1. S₃W (Pm3̄m): PW91 (remark: doubtful: it includes the strain energy of another functional's geometry) total-energy difference E − E_P6/mmm 40.36 meV per atom
2. ReO3-type O₃W: rev-vdW-DF2 total-energy difference E − E_P6/mmm -7.41 meV per atom
3. Ti (R-3m): GFN1-xTB (tight binding) total-energy difference E − E_P6/mmm -155.9 meV per atom